Computed values

| Compound | Space group | Method | Result |
|---|---|---|---|
| MgRu₁₅C₆₄O₆₄ | #12 | HSE06 | theoretical band gap including spin-orbit coupling 1.85 eV |
| ordered Cd₀.₁₂₅Zn₁.₈₇₅TaN₃ | #1 | r2SCANh | theoretical band gap including spin-orbit coupling 3.40 eV; ρ 7.83 g/cm^3; formation energy with respect to competing phases 13 meV/atom |
| Ag₈Cd₃Zn₁₂BeGa₈S₃₂ | #1 | r2SCANh | theoretical band gap including spin-orbit coupling 2.77 eV; ρ 4.45 g/cm^3; formation energy with respect to competing phases 13 meV/atom |
| ordered Mg₁.₈₇₅Zn₀.₁₂₅TaN₃ | #1 | r2SCANh | theoretical band gap including spin-orbit coupling 4.05 eV; ρ 5.85 g/cm^3; formation energy with respect to competing phases 56 meV/atom |
| Sr₂₄Nb₁₅VO₆₄ | #160 | HSE06 | theoretical band gap including spin-orbit coupling 5.61 eV |
| CaMg₃Cd₈Te₁₂ | #1 | HSEsol | theoretical band gap including spin-orbit coupling 1.79 eV; ρ 5.11 g/cm^3; formation energy with respect to competing phases 37 meV/atom |
| Bi2SiO5 | Cmc21 | HSE06 | theoretical band gap including spin-orbit coupling 3.68 eV |
| Sr16SnGe15O48 | Fm-3m | r2SCANh | theoretical band gap including spin-orbit coupling 2.05 eV; ρ 6.36 g/cm^3; formation energy with respect to competing phases 80 meV/atom |
| Th(HF)(HNO₃)₁₅(XeF₂)₁₄(NO₃)XeF₃ | #8 | HSE06 | theoretical band gap including spin-orbit coupling 2.09 eV |
| TlSc₁₅Ta₁₆O₆₄ | #5 | HSE06 | theoretical band gap including spin-orbit coupling 4.89 eV |
| Lu₁₂TaSb₃O₂₈ | #12 | r2SCANh | theoretical band gap including spin-orbit coupling 4.74 eV; ρ 9.30 g/cm^3; formation energy with respect to competing phases 4 meV/atom |
| ordered Mg₀.₈₇₅Cd₀.₁₂₅Al₂GeN₄ | #121 | r2SCANh | theoretical band gap including spin-orbit coupling 4.43 eV; ρ 4.10 g/cm^3; formation energy with respect to competing phases 44 meV/atom |